Calculated properties

Formula	Case	Method	Remark	Core-level Mo 3d5/2 binding energy (from the Fermi level, calibrated to one measured line) [eV]	Core-level Mo 3d5/2 binding-energy shift (relative to the substrate's own line) [eV]	Initial-state part of the Mo 3d5/2 shift (relative to the substrate's own line) [eV]	Final-state (screening) part of the Mo 3d5/2 shift (relative to the substrate's own line) [eV]
bare (110)-oriented molybdenum surface	surface Mo atom (bonded to 10 Mo, and to N of the adsorbate; 0.2 Å above the adsorbate-free surface's top heavy atom; one of 3 alike) beside intact adsorbed Zr(NMe2)4, coverage 0.89 per nm²	r2SCAN ΔSCF on r2SCAN+rVV10 geometries	its lab check passed, but had no case like this	227.82	-0.08	0.03	-0.11